Calculated properties

Au$_{2}$CuAgIn$_{8}$ intermetallic in I4/mmm | HSE06 | calculated band gap 0.00 eV
Cu2GaBS4 in I-4, +1.5% uniaxial strain along [100] | LC-ωPBE (remark: without LO-TO splitting) | highest Γ-point phonon frequency 703 cm^-1
As3 Be1 Cd1 Sb1 Sn2 in Cm | r2SCAN | volume 26.5 Å³/atom
calcium indium copper phosphide Ca$_{2}$InCuP$_{2}$ in P$\bar{6}$m2 | r2SCAN+SOC | volume 21.6 Å³/atom